compound; symmetry; case; method; remark; result
hexagonal Ti2Co3Si; P63/mmc; (10-10) surface, thickness t = 8.3 Å; SOGGA; doubtful: it includes the strain energy of another functional's geometry; surface energy γ 3.08 J m⁻²
tetragonal ordered Ta0.5Nb0.5O2; I41; neutral vacant oxygen site (VO) (site 4 of 4), 24-atom host supercell; HSE06; -; "calculated widest gap in the density of states around EF 0.716 eV; calculated energy gap between occupied and unoccupied states 0.716 eV"
tetragonal Na2HgSe2; I4/mmm; (110) surface, thickness t = 9.0 Å; HSE06; -; calculated minimum direct energy gap 2.475 eV
2H-copper(I) aluminate; P63/mmc; tellurium-on-copper substitution (TeCu), 1/8 substitution; HSE06; doubtful; "total spin moment ms of the cell 0.500 μ_B; largest single-site spin moment (m_max) 0.124 μ_B"